First-principles data

r²SCAN+rVV10 gives Sb$_{Mo}$ (site 2 of 3) in TaMo$_3$Se$_6$Te$_2$ in P3m1 (on 1 of 9 sublattice sites) a density of states within about 0.4 eV of the Fermi energy of 0.270 states/eV per atom, a spin polarization P close to the Fermi level of -2.56 % and a largest atomic spin magnetic moment of 0.355 Bohr magnetons. LDA predicts that cubic Laves phase PuPt$_2$ has a density of states within about 0.4 eV of the Fermi energy of 2.241 states/eV per atom, a spin polarization P close to the Fermi level of 80.16 % and a largest atomic spin magnetic moment of 4.924 Bohr magnetons. r²SCAN+SOC gives V$_3$W$_2$Mo$_3$ (0 1 0) in Immm (film thickness 10.9 Å) a work function Φ of 4.75 eV. HSE06 predicts that Pt substituting for Ir in IrRhCoAl3 in P4mm (1 in 4) (remark: doubtful) has an energy of substitution of 0.07 eV. r2SCAN predicts that Ba$_{Rb}$ in RbGaPH in P3m1 (on 1 of 9 sublattice sites) has an a-axis length of 4.022 Å, a unit cell dimension c of 6.040 Å, a mean dopant-site bond length (CN = 3) of 2.566 Å and a ΔV$_{atom}$/V$_{atom}$ of -0.850 %. r²SCAN+rVV10 gives FeNi2 in P-62m a density of states within about 0.4 eV of the Fermi energy of 0.791 states/eV per atom, a spin polarization P close to the Fermi level of -65.88 % and a largest atomic spin magnetic moment of 3.004 Bohr magnetons. HISS predicts that MgMnHfSe4 in Imma has a largest atomic spin magnetic moment of 4.568 Bohr magnetons. HSE06 gives a neutral Li vacancy (8-fold site) in Li4RuH6 in R-3c (44-atom cell) a mean radial displacement of the defect's first coordination shell (positive outward) of 0.119 Å and a maximum atomic displacement in the host lattice of 0.158 Å. MACE-MPA-0 (machine-learned potential) gives neutral Au$_{Mg}$ in SrMg$_2$ScAu$_4$ in R$\bar{3}$m (32-atom supercell, elemental reference states) a formation enthalpy of 0.45 eV. r2SCAN predicts that NbRuNiAl (1 0 0) in I$\bar{4}$m2 (film thickness 4.0 Å) has a surface energy of 2.32 J m⁻². r²SCAN+SOC gives LaIr$_2$GeSi in I4mm a theoretical bandgap energy of 0.00 eV. PET-OMAD-S+D3(BJ) (machine-learned potential) predicts that a two-dimensional structure of AsSBr in P2$_1$/m (1L nanosheet) has a cleaving energy of 0.38 J m⁻². r2SCAN predicts that O$_{S}$ (5-fold site) in Na$_2$GeS$_3$ in P2$_1$/c (on 1 of 12 sublattice sites) has an energy of substitution of -1.14 eV. HSE06 gives Ag$_2$SiTe$_3$ in Cmc2$_1$ a theoretical E$_g$^dir of 1.358 eV and a m$_h$* (harmonic average over directions) of 0.526 m_e. CHGNet 0.3.0 (machine-learned potential) predicts that Rh (0 0 1) (film thickness 13.2 Å) has a surface energy of 1.78 J m⁻². DSH gives neutral O$_{i}$ in SnGeSiO$_6$ in P312 (periodic cell with 27 atoms) a theoretical maximum gap around the Fermi energy of 4.833 eV and a theoretical E$_{LUMO}$ − E$_{HOMO}$ of 4.833 eV.